At the LAK on r2SCAN geometries level, germanium-doped AlSb (F-43m) with a dopant concentration of 2.7×10²⁰ atoms/cm³ (1.56% of the aluminum replaced) (regular array of uncharged dopant atoms, r2SCAN+rVV10-optimized cell of the undoped host, spin-orbit effects omitted) (remark: not checked against measurements) shows a share of the conduction band edge on Ge of 2.4 % and a spin splitting of the conduction band edge (minority minus majority) of 0.016 eV.